DFT results

We ran LDA on Al4S3Se3 in Cm and found that its ΔE_mix vs. Cmc21 Al2S3 and Cmc21 Al2Se3 is 14.10 meV atom⁻¹. We ran LDA on a neutral I vacancy (next to 2 Zn) in CdZnI4 in P-4m2 (24-atom cell, from the pure elements) (remark: doubtful: it includes the strain energy of another functional's geometry) and found that its E_f is 2.98 eV. When a neutral Pd vacancy in PdBiS in P213 (24-atom cell) is calculated with HSE06, the D(E) averaged from about 0.4 eV below to about 0.4 eV above EF is 0.270 states/eV per atom. When Bi2SSb2Te5 in P2/m is calculated with r²SCAN+D3(BJ), the average distance between Sb and its 6 nearest neighbours is 3.012 Å. When the Li_P defect in AgCu2PS4 in Pmn2_1 (1 of 4 replaced) is calculated with r2SCAN, the a is 7.573 Å, the lattice constant b is 6.331 Å, the c is 6.237 Å, the mean distance between the dopant and its 4 nearest neighbours is 2.297 Å and the change in average atomic volume is 1.200 %. We ran r²SCAN+SOC on the Sr_Ba defect in Au2BaCa2 in Cmc2_1 (1 of 6 replaced) (remark: doubtful: it includes the strain energy of another functional's geometry) and found that its energy of substitution is 0.02 eV. We ran PET-OMat-S (machine-learned potential) on TiV2Ir in F-43m and found that its E_f is -0.49 eV per atom. When the neutral Zr_Hf defect in HfN6Zr5 in P-6m2 (simulation box of 48 atoms) is calculated with r²SCAN+SOC, the D(E) averaged from about 0.4 eV below to about 0.4 eV above EF is 0.243 states/eV per atom.